compound; space group; case; method; remark; result; lab value
PtW; Pmma, no. 51; -; PBEsol + spin-orbit coupling; -; "plasma frequency ωp 4.8 eV; r.m.s. band velocity at the Fermi level 0.43 ×10⁶ m/s; Fermi-level density of states g(EF) summed over spin 0.72 per eV per atom; total e–ph coupling constant 0.39; electron-phonon coupling parameter for transport 0.44; median phonon energy weighted by α_tr²F(ω)/ω 18 meV"; -
γ-calcium sulfate; P6422, no. 181; -; r²SCAN; -; "frequency of the strongest Raman-active phonon 1020 1/cm; Raman peak area percent (strongest line) 49; Raman efficiency of the strongest peak 68 ×10⁻⁹ per cm per sr; sum of the scattering efficiencies of all Raman lines 140 ×10⁻⁹ per cm per sr; average electronic dielectric constant 2.34"; CaSO4 (anhydrite, Cmcm): electronic permittivity 2.5 (polycrystal, at optical frequencies)
beta-hafnium nitride bromide; -; -; r2SCAN+rVV10; -; "average phonon frequency of the Hf atoms 157 1/cm; average phonon frequency of the N atoms 568 1/cm; average phonon frequency of the Br atoms 131 1/cm"; -
PtSe2O5; C2/c; at 300 K; r2SCAN+rVV10; -; "κL,a 2.4 W m-1 K-1; κL,b 3.5 W m-1 K-1; κ_lat (c axis) 5.2 W m-1 K-1"; -
BiO6SbSn; P-31c, no. 163; calculated at 600 K; r²SCAN; -; "phonon thermal conductivity (κph) 3.1 W m-1 K-1; lattice thermal conductivity without isotope scattering 3.1 W m-1 K-1; lattice contribution to the thermal conductivity with 100 nm grains 2.7 W m-1 K-1; lattice thermal diffusivity 1.1 mm²/s; volumetric specific heat at constant volume 2.81 MJ/(m³ K); heat-capacity-weighted anharmonic linewidth (% of frequency) 3.0"; -
PdSe3Sn; C2/m, no. 12; -; r2SCAN + spin-orbit coupling; The undoped crystal's own electrons and holes change the coefficient by 10 μV/K or more up to 10¹⁹ per cm³ at 900 K, and the second set's often at heavier doping and lower temperature too. Those values hang on the gap, and on giving electrons and holes the same relaxation time. r2SCAN usually makes a gap too narrow. HSE06 gives these bands a gap of 1.42 eV; "undoped electrical conductivity over relaxation time at 600 K 0.0019 ×10¹⁸ per Ω m s; undoped electrical conductivity over relaxation time at 900 K 0.047 ×10¹⁸ per Ω m s"; -
Na2SiO2(OH)2·4H2O; P-1, no. 2; electron carriers; r2SCAN + spin-orbit coupling; -; "Seebeck coefficient S at T = 300 K and doping concentration 1e+18 cm⁻³ -410 μV/K; Seebeck coefficient S at T = 300 K and doping concentration 1e+19 cm⁻³ -218 μV/K; Seebeck coefficient S at T = 300 K and doping concentration 1e+20 cm⁻³ -71 μV/K"; -
Ca4F5N; Immm, no. 71; electron carriers; r2SCAN + spin-orbit coupling; -; "Seebeck coefficient S at T = 900 K and doping concentration 1e+18 cm⁻³ -563 μV/K; Seebeck coefficient S at T = 900 K and doping concentration 1e+19 cm⁻³ -366 μV/K; Seebeck coefficient S at T = 900 K and doping concentration 1e+20 cm⁻³ -180 μV/K"; -
Mg3SnTe4; P2/c, no. 13; -; r2SCAN+rVV10; -; "u_rms(Te) along a at 298 K 0.110 Å; rms displacement of Te along the b axis at 298 K 0.106 Å; rms displacement of Te along c at 298 K 0.111 Å"; -
4H-tin diselenide; -; calculated at 300 K; r2SCAN+rVV10; -; "intragrain lattice thermal conductivity along a for a grain size of 100 nm 6.6 W m-1 K-1; b-axis lattice thermal conductivity of a single 100 nm grain 6.6 W m-1 K-1; c-axis κph within one 100 nm crystallite 0.64 W m-1 K-1"; -
ZnAl4O7; C2/c; -; r²SCAN; -; "one-dimensional rms displacement of Zn atoms at 0 K 0.042 Å; one-dimensional rms displacement of Al atoms at 0 K 0.044 Å; one-dimensional rms displacement of O atoms at 0 K 0.055 Å"; -
Sr2CaWO6; P21/c; at 600 K; r²SCAN; -; "κL,a 1.6 W m-1 K-1; κL,b 1.5 W m-1 K-1; κ_lat (c axis) 1.6 W m-1 K-1"; -